According to r2SCAN, BaPbF6 (space group C2/m) has a magnetic moment of 0.00 μB/atom.
According to r2SCAN, TiNbRhH2 (space group P4/nmm) (remark: the magnetic order is undecided) has a magnetic moment of 0.00 μB/atom.